DFT results

Crystal  Space group  Theory  Bulk modulus B0 [GPa]
AgMg₂AlSe₄  I-42m, #121  PBEsol  53
CsTlCuAgBr3Cl  P1  PBEsol  9
CdAl2  Fm-3m  HSE06  56
Zr₄AuZn₃  P4/mmm, #123  PET-OMat-S (machine-learned potential)  107